First-principles data

Q: What does PET-OMat-S (machine-learned potential) give for WMo2 (P-3m1) (+3.6% biaxial strain in the (0001) plane, other dimensions held) (remark: without LO-TO splitting)?
A: The top optical phonon is 195 cm⁻¹.

Task: estimate the PBE0 result for monoclinic ordered Hf0.25Ti0.75O2 (Pm, #6).
Answer: theoretical band gap 5.17 eV